First-principles data

With HSE06@PBE, we obtain for a sheet of CaH2O2 (P-3m1) (3 layers) a calculated band gap of 5.34 eV.